crystal & space group & case & experiment & theory & remark & enthalpy of formation [eV per atom] \\
\hline
geikielite (magnesium titanium trioxide) & - & - & formation enthalpy = -1572.6 kJ/mol (298.15 K, solution calorimetry) & revPBE & doubtful: it includes the strain energy of another functional's geometry & -2.8 \\
WMoS3Te & Pmn2_1 & two-dimensional (2D) nanosheet, layer number N = 1 & - & PBE+D3(BJ) & - & -0.6 \\